## Ru2CoNi3 (P3m1), (11-20) surface, 3.9 Å film
HSE06 results
electronic density of states near the Fermi level (within about 0.2 eV): 0.262 states/eV per atom
degree of spin polarisation around E_F: 15.11 %
largest local magnetic moment (spin contribution): 2.228 μ_B

## Ag3ZnIn8, (111) film, about 11 Å thick, with Sn for the outermost In
HSE06 results
electronic density of states near the Fermi level (within about 0.2 eV): 0.419 states/eV per atom

## TaWSi₄ (P4/mmm)
WC results
electronic density of states near the Fermi level (within about 0.2 eV): 0.215 states/eV per atom

## Mn2Rh6B (Fm-3m), (111) surface, 8.9 Å film
r²SCAN results
electronic density of states near the Fermi level (within about 0.2 eV): 0.807 states/eV per atom
degree of spin polarisation around E_F: 14.60 %
largest local magnetic moment (spin contribution): 4.389 μ_B

## Ti5Sn (Cmmm), (100) surface, 4.0 Å film
r²SCAN results
electronic density of states near the Fermi level (within about 0.2 eV): 1.240 states/eV per atom

## Cu₂MoBr₆ (R3̄), sheet, 2-layer-thick film
rVV10 results
electronic density of states near the Fermi level (within about 0.2 eV): 0.567 states/eV per atom
degree of spin polarisation around E_F: 97.01 %
largest local magnetic moment (spin contribution): 1.811 μ_B

## Nb₂Au, (100) film, t ≈ 8 Å, outermost Nb atoms replaced with Zr
r²SCAN results
remark: doubtful: the average over energy may be far from the value at the Fermi level itself, and can even change the other way
electronic density of states near the Fermi level (within about 0.2 eV): 0.929 states/eV per atom

## Ti₅Mn₄Cu (P4/mmm), (101) surface, 11.6 Å thick film
r²SCAN results
remark: doubtful
electronic density of states near the Fermi level (within about 0.2 eV): 0.748 states/eV per atom
degree of spin polarisation around E_F: -48.05 %
largest local magnetic moment (spin contribution): 4.052 μ_B

## Mg2NiGa3, (010) film, about 8 Å thick (on the ordered crystal's own axes), with In for the outermost Mg
r²SCAN results
electronic density of states near the Fermi level (within about 0.2 eV): 0.340 states/eV per atom

## iron platinum (C2/m), (100) surface, 13.0 Å thick film
vdW-DF2 results
electronic density of states near the Fermi level (within about 0.2 eV): 0.795 states/eV per atom
degree of spin polarisation around E_F: -59.12 %
largest local magnetic moment (spin contribution): 3.003 μ_B

## Y₅Zn (P4/mmm)
vdW-DF-C09 results
electronic density of states near the Fermi level (within about 0.2 eV): 1.265 states/eV per atom

## Pd₂AuZn (Fm3̄m), (110) surface, 8.8 Å thick film
WC results
electronic density of states near the Fermi level (within about 0.2 eV): 0.258 states/eV per atom

## Ta₃TiC₂Sn₂ (P3m1), (112̄0) surface, 8.0 Å thick film
r²SCAN results
electronic density of states near the Fermi level (within about 0.2 eV): 0.516 states/eV per atom

## AgCuSb (I4/mmm), (001) surface, 12.6 Å thick film
LDA results
electronic density of states near the Fermi level (within about 0.2 eV): 0.393 states/eV per atom

## Mg₄Y₃Cu₂, (001) film, approximately 8 Å thick, indexed in the ordered unit cell, with Sc on the outermost Y sites
WC results
remark: doubtful
electronic density of states near the Fermi level (within about 0.2 eV): 0.827 states/eV per atom

## HoCoGe₂ (Cmcm), (001) surface, 4.1 Å thick film
PBEsol results
remark: doubtful
electronic density of states near the Fermi level (within about 0.2 eV): 2.148 states/eV per atom
degree of spin polarisation around E_F: -60.60 %

## Sb4SeTe5 (Imm2)
AM05 results
electronic density of states near the Fermi level (within about 0.2 eV): 0.628 states/eV per atom

## Sc5Bi4Te (I4/m)
r²SCAN+SOC results
electronic density of states near the Fermi level (within about 0.2 eV): 0.330 states/eV per atom

## PtSeTe (P2₁/m), (001) surface, 13.6 Å thick film
r²SCAN results
remark: doubtful
electronic density of states near the Fermi level (within about 0.2 eV): 0.347 states/eV per atom

## Ni₅Al₃ (Pbam), (100) surface, 9.9 Å thick film
PBEsol results
electronic density of states near the Fermi level (within about 0.2 eV): 0.545 states/eV per atom

## MgZr₂As₂ (P4/mbm), (101) surface, 12.8 Å thick film
PBEsol results
electronic density of states near the Fermi level (within about 0.2 eV): 0.613 states/eV per atom

## Ba₅Ca (P6̄2m), (101̄0) surface, 6.4 Å thick film
PBEsol results
remark: doubtful: the cells may differ in a second way, such as a distortion that only some of them made, so their differences needn't come from the stated change
electronic density of states near the Fermi level (within about 0.2 eV): 1.847 states/eV per atom

## PtNi₄Cu₄ (I4/mmm), (100) surface, 7.6 Å thick film
HSE06 results
electronic density of states near the Fermi level (within about 0.2 eV): 0.268 states/eV per atom
degree of spin polarisation around E_F: -4.44 %
largest local magnetic moment (spin contribution): 1.039 μ_B

## FeCo₃Ni₂ (P3m1), (112̄0) surface, 4.9 Å thick film
PBEsol results
electronic density of states near the Fermi level (within about 0.2 eV): 1.293 states/eV per atom
degree of spin polarisation around E_F: -71.65 %
largest local magnetic moment (spin contribution): 2.921 μ_B

## ordered In₀.₅Ga₀.₅P₀.₂₅Sb₀.₇₅ (R3̄m), (112̄0) surface, 7.9 Å thick film
PBEsol results
remark: doubtful
electronic density of states near the Fermi level (within about 0.2 eV): 0.336 states/eV per atom

## Au₂Cu₃ (R3̄m), (0001) surface, 10.7 Å thick film
PBEsol results
electronic density of states near the Fermi level (within about 0.2 eV): 0.287 states/eV per atom

## RhPtGe₂ (Pmn2₁), (010) surface, 5.5 Å thick film
r²SCAN+SOC results
electronic density of states near the Fermi level (within about 0.2 eV): 0.552 states/eV per atom

## Ru₇Co (P6̄m2)
LDA results
electronic density of states near the Fermi level (within about 0.2 eV): 0.892 states/eV per atom
degree of spin polarisation around E_F: -0.15 %
largest local magnetic moment (spin contribution): 0.977 μ_B

## ZrPtGe (P6₃mc), (112̄0) surface, 6.4 Å thick film
r²SCAN+SOC results
electronic density of states near the Fermi level (within about 0.2 eV): 0.738 states/eV per atom

## Ta₂W₃S₈Se₂ (Cm), sheet, 2-layer-thick film
LDA results
electronic density of states near the Fermi level (within about 0.2 eV): 0.263 states/eV per atom

## BaHfAu₂Ga₂ (P6̄m2), (112̄0) surface, 8.9 Å thick film
WC results
electronic density of states near the Fermi level (within about 0.2 eV): 0.717 states/eV per atom

## Ti₂Cr₂C₃ (C2/m), (001) surface, 4.8 Å thick film
PBEsol results
electronic density of states near the Fermi level (within about 0.2 eV): 0.760 states/eV per atom